DFT results

Au2CaSiSe2Te2 (space group C2); DFT-PBEsol; ⟨d_NN⟩ (Ca site, 4-fold coordination) 3.048 Å